r2SCAN with independent particles and HSE06's gap gives tetragonal SnWO<sub>4</sub> [I4<sub>1</sub>/a] an IPA optical dielectric constant of 5.45, a constringence of 11.9, a polarization anisotropy of the absorption onset of 0.42 eV and a linear absorption coefficient at a wavelength of 589 nm of 0.00 per μm. DFT (r2SCAN) gives tetragonal K<sub>2</sub>TlAlS<sub>4</sub> [I-4] a hole effective mass in the lightest direction of 1.00 m_0, a m<sub>h</sub>* along the heaviest direction of 2.51 m_0, a valence-band DOS effective mass of 1.58 m_0, an energy separation between the highest and second-highest valence bands at the VBM k-point of 0.48 eV, a closest approach in energy of the top valence band to the next lower band around the VBM of 0.39 eV and a magnitude of the exchange splitting of the valence band edge of 0.00 eV. DFT (r2SCAN) predicts that monoclinic Li<sub>4</sub>Ca<sub>3</sub>Si<sub>2</sub>N<sub>6</sub> [C2/m] has a density of 2.87 g/cm³, an energy relative to the most stable decomposition products of -28 meV atom⁻¹ and a cohesion energy of 4.53 eV/atom. time-dependent LDA gives rhombohedral LuB<sub>2</sub>C [R-3m] a TDDFT principal electron energy-loss peak position of 20.9 eV.